Simulation summary

- ordered Mg₀.₅Cd₀.₂₅Zn₀.₂₅Te (space group Cm, monoclinic): DFT (PBE) computed max. energy gap near E_F 1.335 eV, computed energy of the lowest unoccupied state relative to the highest occupied state 1.335 eV